formula	space group	method	result
KWF5	C2/c	r²SCAN+U	m_e* (DOS) 22 m_0; N_c at room temperature 2.6e+21 cm^-3; energy of the next same-spin conduction band above the lowest conduction band 0.97 eV; hole density-of-states effective mass 33 m_0; VB effective density of states at room temperature 4.8e+21 cm^-3; energy separation to the next valence band of the same spin 0.27 eV
AgZnPdF6	C2/c	DFT (r2SCAN)	m_e* (DOS) 5.9 m_0; N_c at room temperature 3.6e+20 cm^-3; energy of the next same-spin conduction band above the lowest conduction band 0.00 eV; m_h* 4.0 m_0; hole density-of-states effective mass 3.9 m_0; VB effective density of states at room temperature 2e+20 cm^-3